Simulation summary

Formula & System & Functional & Remark & Energy relative to the bulk rutile (P42/mnm) phase without strain [meV per cation] & Energy of the equally strained crystal that it was cut from relative to the bulk rutile (P42/mnm) phase without strain [meV per cation] \\
\hline
free-standing TiO2(100) thin film (rutile, P42/mnm, 6 cation layers) & at +2% biaxial strain, bare & HSE06 on r2SCAN+rVV10 geometries & not checked against measurements; these methods wrongly put other TiO2 phases below rutile & 239.6 & 34.4 \\